Cu$_{2}$Ca$_{2}$Si$_{3}$ [Cmcm] by r²SCAN => bulk modulus 83 GPa
alpha-beryllium nitride by r²SCAN => elastic tensor component C$_{11}$ 471 GPa, elastic tensor component C$_{12}$ 105 GPa, elastic tensor component C$_{44}$ 213 GPa
CeBa$_{6}$O$_{8}$ [Fm$\bar{3}$m] by r2SCAN shifted to the HSE06 gap => direct-transition absorption onset at α = 10 × 10⁴ cm⁻¹ 4.84 eV, linear absorption coefficient (direct transitions, 589 nm) 0.00 per μm, ideal PCE at 0.5 μm absorber thickness (direct transitions only) 0.0 %
Ag3MgF6 [P21/c] by r²SCAN => electron effective mass for density of states calculations 13 m0, effective density of states at the conduction band edge at 300 K 1.2e+21 cm⁻³, E(next same-spin CB) − E(lowest CB) 0.00 eV, exchange splitting between the conduction band minima of the two spin channels 1.92 eV, effective hole mass 15 m0, valence-band density-of-states effective mass 12 m0
Fe2GeP [P21/c] by r²SCAN => elastic tensor component C$_{11}$ 230 GPa, elastic tensor component C$_{12}$ 70.5 GPa, elastic tensor component C$_{13}$ 107 GPa, elastic tensor component C$_{22}$ 269 GPa, elastic tensor component C$_{23}$ 88.9 GPa, elastic tensor component C$_{33}$ 284 GPa
Sr8La3Ru3O21 [P1] by r²SCAN => computed band gap 0.12 eV
C$_{16}$H$_{12}$Cl$_{3}$NO$_{4}$ [P1] by r2SCAN+rVV10 => average net Bader charge per C atom 0.16 e, average net Bader charge per H atom 0.10 e, average net Bader charge per O atom -0.84 e, average net Bader charge per N atom 0.37 e, average net Bader charge per Cl atom -0.27 e
TlPuBr4 [C2/m] by r2SCAN+rVV10 => in-plane hole mass 38 m0, valence-band density-of-states effective mass 19 m0, N$_{v}$ at 300 K 2.1e+21 cm⁻³, E(VB) − E(VB−1) in the spin channel of the valence-band maximum 0.01 eV, energy separation between the spin-up and spin-down valence-band maxima 1.01 eV